wurtzite GaN with 2.08% Li and 4.17% Hf on the cation sublattice, σ = 0, Ga₄₅Hf₂LiN₄₈ SQS (one configuration), lowest path found for P reversal of 48 f.u., no constraint on the path; r2SCAN+rVV10; V/N_cation at the transition state: 23.46 Å^3; axial ratio c/a at the transition state: 1.639; calculated band gap (at the transition state): 1.9 eV
antipolar o-ZrO₂ (Pbca) with 12.5% Y cation substitution compensated by 3.12% vacancies on the O sublattice, lattice-matched to the polar phase's (111) plane under -2% biaxial strain, own minimum-energy orientation, cation disorder from a single Zr₂₈Y₄O₆₂ SQS; r2SCAN+rVV10; cell volume normalized per cation site: 33.81 Å^3; mean of the two in-plane normal stresses (positive in tension): -5.8 GPa
polar orthorhombic (Pca21) ZrO2 with Sc on 12.5% of the cation sites and Mo on 6.25% of the cation sites, stress-free, one quasi-random Zr26Sc4Mo2O64 cell, uniform polarization reversal with the polar and spacer layers swapping roles; r2SCAN+rVV10 (remark: the band's highest image may be no saddle; another path to the same state is lower); V/N_cation at the transition state: 36.57 Å^3; calculated band gap (at the transition state): 2.6 eV
wurtzite ZnS doped with 33.3% Ca on the cation sites, zero stress, one Zn₃₂Ca₁₆S₄₈ SQS supercell, coherent switching path through the planar layered-hexagonal structure; r2SCAN+rVV10; V/N_cation at the transition state: 43.78 Å^3; axial ratio c/a at the transition state: 1.351; calculated band gap (at the transition state): 2.3 eV
polar orthorhombic (Pca21) HfO2 with La on 12.5% of the cation sites and compensating vacancies on 3.12% of the O sites, (111) film at 0% biaxial strain, one quasi-random Hf28La4O62 cell, uniform polarization reversal with oxygen crossing the cation planes, through Pbcm; r2SCAN+rVV10 (remark: includes an atom's hop to another site); V/N_cation at the transition state: 34.27 Å^3; calculated band gap (at the transition state): 3.6 eV
polar orthorhombic (Pca21) Hf0.5Zr0.5O2 with Sr on 3.12% of the cation sites and compensating vacancies on 1.56% of the O sites, clamped to the polar phase's (111) plane at +3% biaxial strain, in its own lowest orientation, one quasi-random Zr16Hf15SrO63 cell; r2SCAN+rVV10; cell volume normalized per cation site: 34.88 Å^3; mean of the two in-plane normal stresses (positive in tension): 8.3 GPa
boron and lanthanum co-doped zinc blende AlN, 8.33 at.% B and 8.33 at.% La on the cation sublattice, fully relaxed, single Al₄₀B₄La₄N₄₈ SQS; r2SCAN+rVV10; cell volume normalized per cation site: 21.60 Å^3
wurtzite GaN with 25% Zn and 25% Sn on the cation sublattice, σ = 0, Ga₂₄Zn₁₂Sn₁₂N₄₈ SQS (one configuration), lowest path found for P reversal of 48 f.u., no constraint on the path; r2SCAN+rVV10; V/N_cation at the transition state: 25.31 Å^3; axial ratio c/a at the transition state: 1.645; calculated band gap (at the transition state): 0.4 eV
polar orthorhombic (Pca21) ZrO₂ with Ti on 12.5% of the cation sites, (001) layer under equibiaxial strain of +2%, one Zr₂₈Ti₄O₆₄ special quasi-random cell, domain-wall-free switching with interchange of spacer and polar sublayers; r2SCAN+rVV10; V/N_cation at the transition state: 34.47 Å^3; calculated band gap (at the transition state): 3.5 eV
Sc,W-codoped polar orthorhombic ZrO₂ (Pca2₁) with 12.5% Sc and 6.25% W on the cation sites, fully relaxed, single Zr₂₆Sc₄W₂O₆₄ SQS; r2SCAN+rVV10; cell volume normalized per cation site: 33.62 Å^3; average anion off-centring along the polar direction, relative to the fluorite sites: 0.271 Å
Hf₀.₅Zr₀.₅O₂ (orthorhombic, Pca21, polar) with 1.56% of the anions replaced by N and 1.56% by F, zero stress, single Hf₁₆Zr₁₆O₆₂NF SQS, homogeneous polarization switching via Pbcm, O ions crossing the cation planes; r2SCAN+rVV10; V/N_cation at the transition state: 32.82 Å^3; calculated band gap (at the transition state): 4.2 eV
polar orthorhombic (Pca21) Hf₀.₅Zr₀.₅O₂ with C on 3.12% of the anion sites and compensating vacancies on 3.12% of the O sites, fully relaxed, single Hf₁₆Zr₁₆C₂O₆₀ SQS; r2SCAN+rVV10; cell volume normalized per cation site: 33.65 Å^3; average anion off-centring along the polar direction, relative to the fluorite sites: 0.242 Å